| crystal | symmetry | system | theory | computed lowest direct bandgap [eV] |
|---|---|---|---|---|
| rhombohedral Ga2HfMgO6 | R3, No. 146 | +1.5% [0001] uniaxial strain | PBEsol | 3.538 |
| monoclinic Al2As5Ga2In3P2 | Cm, No. 8 | - | LDA | 0.460 |